Simulation summary

BaCaZr₂O₆ (Imm2, no. 44) by r2SCAN, of the electrons alone, at long wavelengths -> refractive index 2.095, birefringence 0.002